La2Ge2Bi in Cmmm | r2SCAN+rVV10 | mean imaginary dielectric constant ε₂ due to interband transitions at wavelengths of 800 to 2500 nm: 27
VMo2S4 in C2/m | r2SCAN + spin-orbit coupling | MAE per unit volume: 0.51 MJ/m³ | MCA energy: 0.37 meV per magnetic atom
ScSnF5 in Immm | r2SCAN shifted to the HSE06 gap | long-wavelength refractive index: 1.62 | optical dielectric constant: 2.63 | index of refraction n for 589 nm light: 1.65 | Δn(λ → ∞): 0.014 | birefringence Δn at 589 nm: 0.013 | Abbe no.: 30
edenharterite (TlPbAs3S6) | r²SCAN | occupation n_4s per As atom: 1.8 | barycentre of the filled part of the As 4s band referenced to the valence band edge E_v: -10.12 eV | occupation n_4p per As atom: 2.7 | occupation n_3p per S atom: 4.5 | barycentre of the filled part of the S 3p band referenced to the valence band edge E_v: -2.30 eV
Hf6NbAl5 in Cmmm | r²SCAN | occupation n_5d per Hf atom: 3.1 | centroid of the occupied Hf 5d PDOS (E_F = 0): -1.96 eV | occupation n_4d per Nb atom: 4.4 | centroid of the occupied Nb 4d PDOS (E_F = 0): -1.68 eV | occupation n_3p per Al atom: 2.3 | centroid of the occupied Al 3p PDOS (E_F = 0): -2.86 eV
Li5VO(PO4)2 in Ibam | HSE | highest V on-site moment magnitude within atom-centered spheres: 1.53 μ_B
NaCaNpCl6 in P-31c | r2SCAN+rVV10 shifted to the HSE06 gap | direct optical absorption onset E_onset at 1 μm⁻¹: 4.89 eV | theoretical E_onset − E_g: 0.95 eV | direct optical absorption onset E_onset at 10 μm⁻¹: 5.10 eV | coefficient of direct absorption for 589 nm light: 0.00 per μm | ideal solar conversion efficiency of a 0.5 micron thick PV cell without phonon-assisted absorption: 0.0 %
RbCmS4 in P4/nbm | r2SCAN+rVV10 | shortest S–S bond length: 2.10 Å | Cm–S nearest-neighbor distance: 2.89 Å | shortest Rb–S distance: 3.41 Å
Fe2PoCl8 in C2/m | r2SCAN+U+rVV10 | density-of-states mass of conduction electrons: 1.6 m0 | electron effective density of states (Nc) at 300 K: 5e+19 cm^-3 | energy difference from the first conduction band to the next with the same spin: 0.24 eV | hole eff. mass: 7.7 m0 | density of states effective mass of holes: 9.1 m0 | N_v at 300 K: 6.9e+20 cm^-3
Ca2Rh4GeP3 in P-4m2 | r²SCAN | average Bader charge of Ca: 1.41 e | average Bader charge of Rh: -0.47 e | average Bader charge of Ge: 0.31 e | average Bader charge of P: -0.41 e
FrMnAlF6 in Imma | r2SCAN+U | formation enthalpy: -3.4 eV/atom
CuMg2V2O8 in P21/c | r2SCAN shifted to the HSE06 gap | direct optical absorption onset E_onset at 1 μm⁻¹: 3.74 eV | theoretical E_onset − E_g: 0.37 eV | direct optical absorption onset E_onset at 10 μm⁻¹: 5.01 eV | coefficient of direct absorption for 589 nm light: 0.00 per μm | ideal solar conversion efficiency of a 0.5 micron thick PV cell without phonon-assisted absorption: 0.4 %